Simulation summary

Within r²SCAN, an O atom (bonded to 1 In and 2 Ga; 3.35 Å from the defect) at an O vacancy (charge +2; the missing O was bonded to 3 Ga; nearest metals Ga at 2.0 Å, Ga at 2.1 Å, Ga at 2.2 Å, In at 3.2 Å and Ga at 3.7 Å) in amorphous oxide of In and Ga in the atomic ratio 1:2 (remark: not checked against measurements; a learned potential made the glass; includes a lasting rearrangement of the glass; without the cell's charged background, about 0.2 eV higher per unit of positive charge; with the core hole its sign may differ) is found to have an initial-state O 1s core-level binding energy shift relative to the O average in the defect-free film of 0.23 eV and an O 1s binding energy shift in the initial-state approximation, relative to the same atom without the defect of 0.06 eV.
An O atom (bonded to 2 In and 2 Zn; 3.09 Å from the defect) at an O vacancy (charge +2; the missing O was bonded to 1 In and 3 Zn; nearest metals Zn at 1.9 Å, Zn at 2.1 Å, In at 2.5 Å, Zn at 2.6 Å and Zn at 3.1 Å) in amorphous In-Ga-Zn oxide (In:Ga:Zn = 2:1:3) was studied in r²SCAN (remark: not checked against measurements; a learned potential made the glass; without the cell's charged background, about 0.2 eV higher per unit of positive charge; with the core hole its sign may differ), where its initial-state O 1s core-level binding energy shift relative to the O average in the defect-free film equals 0.46 eV and its O 1s binding energy shift in the initial-state approximation, relative to the same atom without the defect equals 0.24 eV.
Within r²SCAN, an O atom (bonded to 3 In and 1 Zn; 2.81 Å from the defect) at an O vacancy holding two H (charge 0; as two H on metals; the missing O was bonded to 2 Ga and 1 Zn; nearest metals Zn at 1.7 Å, Ga at 1.9 Å, Ga at 2.1 Å, Ga at 3.1 Å and Zn at 3.3 Å) in amorphous In-Ga-Zn oxide (In:Ga:Zn = 1:2:1) (remark: not checked against measurements; a learned potential made the glass; with the core hole its sign may differ) is found to have an initial-state O 1s core-level binding energy shift relative to the O average in the defect-free film of 0.08 eV and an O 1s binding energy shift in the initial-state approximation, relative to the same atom without the defect of -0.20 eV.